Compound & Symmetry & System & Theory & Calculated VBM–CBM gap [eV] \\
\hline
hexagonal Sc3BiN2 & P6_3/mmc, no. 194 & using the Sc3InN2 cell parameters & TM & 0.00 \\
PbMgSn2SeS3 & Cm & - & HSE06 & 0.78 \\
BaSc2Te4O12 & P-1 & -1.2% uniaxial strain along [100] & r²SCAN & 3.87 \\
orthorhombic TiZr2C2 & Immm, no. 71 & using the HfZr2C2 cell parameters & HSE06 & 0.00 \\
tetragonal CaH2 (calcium hydride) & P4_2/mnm, no. 136 & - & HSE06 & 4.10 \\
rhombohedral ordered Y2Hf0.5Zr1.5O7 & R-3m, no. 166 & (0001) in-plane biaxial strain of -1.5% & PBEsol & 2.75 \\
trigonal Pd2AuTe6 & P-31c, no. 163 & - & HISS & 0.00 \\
rhombohedral LaY3Hf4O14 & R-3m, no. 166 & ε_biax = -1.5% in the (0001) plane, all other strains zero & HSE06 & 5.18 \\